Computed values

With LAK + Landauer transport, we obtain for O interstitial at the asymmetric Σ75 (3 -4 0)/(2 -11 10) grain boundary in bcc Mo (52.2°) (site no. 73 of 142 in order of increasing energy from a machine-learning potential, 0.67 solutes per nm²) (remark: the same calculation in r2SCAN missed its lab check on pure metals' clean boundaries) a solute-induced increase in specific grain boundary resistance of 0.055 fΩ m², an area-specific resistance of 1.05 fΩ m², an average reflection probability R for electrons incident from the (3 -4 0) grain of 54.9 %, an average reflection probability R for electrons incident from the (2 -11 10) grain of 54.1 % and an areal Landauer conductance of 0.5170 ×10¹⁵ S/m². With PBEsol + Landauer transport, we obtain for O in the core of the Σ13 (431)[-111] STGB in FCC Cu (substitutional at Cu site, 1.02 solute atoms/nm²) (remark: the same calculation in r2SCAN missed its lab check on pure metals' clean boundaries; may not be converged) a solute-induced increase in specific grain boundary resistance of 0.139 fΩ m², an area-specific resistance of 0.280 fΩ m², a mean reflection coefficient for electrons of 24.5 % and an areal Landauer conductance of 0.8751 ×10¹⁵ S/m². Calculations on H at the asymmetric 70° grain boundary (10 -6 -4 1)/(8 -6 -2 -9) in hcp Ru (lowest arrangement found, 3.97 solute atoms per nm²) with PBEsol + Landauer transport (remark: the same calculation in r2SCAN missed its lab check on pure metals' clean boundaries) yield a solute-induced increase in specific grain boundary resistance of 0 fΩ m², an area-specific resistance of 0.762 fΩ m², an average reflection probability R for electrons incident from the (10 -6 -4 1) grain of 51.6 %, an average reflection probability R for electrons incident from the (8 -6 -2 -9) grain of 57.4 % and an areal Landauer conductance of 0.7147 ×10¹⁵ S/m².